Simulation summary

Q: What does r²SCAN+rVV10 give for a surface O atom (bonded to 3 Mo, and to Si of the adsorbate; 0.3 Å above the adsorbate-free surface's top heavy atom) beside reacted SiMe3(OEt) (split into C3H9Si (on O) and C2H5O (on Mo)) on Mo(110), with half a layer of O in threefold hollows (2×1) (coverage 0.89 per nm²) (remark: other products may be lower)?
A: The smallest bond length d(O–Mo) is 2.14 angstrom, the longest O–Mo bond length is 2.25 angstrom and the interatomic distance of the O-Si bond (substrate to adsorbate) is 1.71 angstrom.